Task: estimate the vdW-DF2 result for InMe3 adsorbed on bare Pd(111) (coverage 0.95 per nm², reacted: split into InCH3 (on Pd) and 2 × CH3 (on Pd), 2 In-C bonds opened).
Answer: shortest bond from adsorbate In to surface Pd 2.67 Å